{"formula": "gaseous SnH2(CF3)", "case": "name: dihydrido(trifluoromethyl)tin", "xc": "ωB97M-V//ωB97X-D3(BJ)", "tin 5p content of the orbital containing the added electron in the relaxed negative ion [%]": 61, "tin 5s content of the orbital containing the added electron in the relaxed negative ion [%]": 22, "hydrogen 1s content of the orbital containing the added electron in the relaxed negative ion [%]": 11, "root-mean-square radius of the excess electron's orbital at the optimized anion geometry [angstrom]": 1.9}